a-BN (sp²), reaction B-N + HCl → B-Cl + H-N of one molecule with one B-N bond, at one 1.45 Å bond picked for a low transition state, with the attacked B bonded to 3 N, and the leaving N to 3 B at angles of 112° and 115° to the bond; r2SCAN+rVV10 (remark: not checked against measurements; the glass is a bond-switching model); energy of the molecule beside the bond before it reacts (relative to the free gas and the empty glass): -0.49 eV